Bi3S2SbSe2Te2 [Cm] / SevenNet-0 (machine-learned potential) (remark: doubtful: it includes the strain energy of another functional's geometry) / ΔE_mix vs. C2/m Sb2SSeTe and C2/m Bi2SSeTe -1.740 meV per atom